We ran vdW-DF3-opt2 on SnTaO3 (C2) (-0.8% biaxial strain in the (100) plane) (remark: doubtful: the gap is so narrow that the bands may be crossed or inverted) and found that its calculated band-gap energy is 0.03 eV. When Cu2SiSe3 (Cc, No. 9) (+3% biaxial strain in the (100) plane) is calculated with PET-OMat-S (machine-learned potential), the ΔE vs. the undeformed cell is 15.21 meV/atom and the avg. in-plane stress (+ = tension) is 3.645 GPa. When LiNbCl6 (R-3) is calculated with vdW-DF-cx, the bulk modulus is 21 GPa. We ran PBEsol on Nb2CoIrNi8 (P-4m2) and found that its net magnetization is 0.24 μ_B/atom. When Ni2PdPt2Fe5 (P4/mmm, No. 123) (+1.2% biaxial strain in the (100) plane) is calculated with PBEsol, the calculated band-gap energy is 0.00 eV. When PtLaSbO6 (P312, No. 149) is calculated with r2SCAN, the average volume per atom is 14.0 Å³ per atom. When Bi2Sc2Rb2Se (I4/mmm, No. 139) is calculated with optB88-vdW, the ΔE_f is -0.99 eV atom⁻¹. When ordered Ga0.2Al0.8N (I-4, No. 82) (+3% uniaxial strain along [110]) is calculated with G0W0+BSE, the n_BSE(589 nm) is 2.263.